- Mn3Ir (Pmmn, orthorhombic): r2SCAN log-log slope of magnetic moment versus volume 0.65, B 133 GPa
- Tl-2212 (Tl2Ba2CaCu2O8): r2SCAN log-log slope of magnetic moment versus volume 0.46, B 86.8 GPa; vs measured: bulk modulus 120 GPa (adiabatic)
- CaGaIrO6 (P-31c, trigonal): r2SCAN log-log slope of magnetic moment versus volume 0.22, B 97.7 GPa
- Ca2CoPt4Ge3 (P-4m2, tetragonal): r2SCAN log-log slope of magnetic moment versus volume 0.49, B 114 GPa
- NbCoAl (Amm2, orthorhombic): r2SCAN log-log slope of magnetic moment versus volume 5.87, B 161 GPa
- Ba2Sr2Fe4O11 (Cmmm, orthorhombic): r2SCAN+U log-log slope of magnetic moment versus volume 0.11, B 138 GPa
- Sr6PdAu (R-3, rhombohedral): r2SCAN log-log slope of magnetic moment versus volume -0.60, B 18.0 GPa
- Ca6RuGa2 (P-62m, hexagonal): r2SCAN log-log slope of magnetic moment versus volume 6.15, B 35.4 GPa
- Sr5Mg4In4 (I4/m): r2SCAN log-log slope of magnetic moment versus volume 1.80, B 29.7 GPa
- L12 La3In (Pm-3m): r2SCAN log-log slope of magnetic moment versus volume 8.07, B 36.3 GPa
- La2Co2Ga (Immm, orthorhombic): r2SCAN log-log slope of magnetic moment versus volume 3.19, B 55.3 GPa
- Gd5Ru19P12 (P-62m, hexagonal): r2SCAN log-log slope of magnetic moment versus volume 0.05, B 219 GPa
- MgGaTiO4 (P4122): r2SCAN+U log-log slope of magnetic moment versus volume 0.25, B 188 GPa
- Fe6ZnGe (P-6m2, hexagonal): r2SCAN log-log slope of magnetic moment versus volume 0.70, B 144 GPa
- V6WCr (Cmmm, orthorhombic): r2SCAN log-log slope of magnetic moment versus volume 11.2, B 172 GPa
- Fe2Pd8Te (C2/m, monoclinic): r2SCAN log-log slope of magnetic moment versus volume 0.32, B 155 GPa